Within ωB97M-V//ωB97X-D3(BJ), gaseous InF2 (name: indium difluoride) is found to have an In 5s character of the added electron's orbital in the geometry-optimised anion of 58 %, a F 2p character of the added electron's orbital in the geometry-optimised anion of 24 %, an In 5p character of the added electron's orbital in the geometry-optimised anion of 12 %, a residual weight of the relaxed anion's extra-electron orbital after projecting out the occupied free-atom shells of 5 % and a r_rms of the extra electron's orbital in the relaxed anion of 1.9 Å.

gaseous InF2(NH2) (name: amidodifluoroindium) was studied in ωB97M-V//ωB97X-D3(BJ), where its In 5s character of the added electron's orbital in the geometry-optimised anion equals 41 %, its In 5p character of the added electron's orbital in the geometry-optimised anion equals 25 %, its F 2p character of the added electron's orbital in the geometry-optimised anion equals 12 %, its N 2p character of the added electron's orbital in the geometry-optimised anion equals 9 %, its residual weight of the relaxed anion's extra-electron orbital after projecting out the occupied free-atom shells equals 8 % and its r_rms of the extra electron's orbital in the relaxed anion equals 1.9 Å.

gaseous InF2Cl (name: chlorodifluoroindium) was studied in ωB97M-V//ωB97X-D3(BJ), where its In 5s character of the added electron's orbital in the geometry-optimised anion equals 46 %, its In 5p character of the added electron's orbital in the geometry-optimised anion equals 20 %, its F 2p character of the added electron's orbital in the geometry-optimised anion equals 14 %, its Cl 3p character of the added electron's orbital in the geometry-optimised anion equals 13 %, its residual weight of the relaxed anion's extra-electron orbital after projecting out the occupied free-atom shells equals 7 % and its r_rms of the extra electron's orbital in the relaxed anion equals 1.9 Å.

Within ωB97M-V//ωB97X-D3(BJ), gaseous InCl2(NiPr2) (name: dichloro(diisopropylamido)indium) is found to have an In 5s character of the added electron's orbital in the geometry-optimised anion of 35 %, an In 5p character of the added electron's orbital in the geometry-optimised anion of 22 %, a Cl 3p character of the added electron's orbital in the geometry-optimised anion of 17 %, a N 2p character of the added electron's orbital in the geometry-optimised anion of 14 %, a residual weight of the relaxed anion's extra-electron orbital after projecting out the occupied free-atom shells of 5 % and a r_rms of the extra electron's orbital in the relaxed anion of 2.2 Å.